DFT results

Q³ α-cristobalite SiO2(101) surface (4.9 SiOH nm⁻²), band of the scissor of CH2 bonded to two C (mixed with the bend of CH bonded to two C and Ir; C-C stretch of CH bonded to two C and Ir; 5 modes per cell) at the reacting site after the step O-H* + Ir(EtCp)(cod) → O-Ir(cod)* + EtCpH (cod = 1,5-cyclooctadiene), 1.6 nm² supercell by rev-vdW-DF2 (remark: such values missed their lab check in r2SCAN+rVV10; the product may have lower forms) -> ω_harm (intensity-weighted mean) 1432 cm-1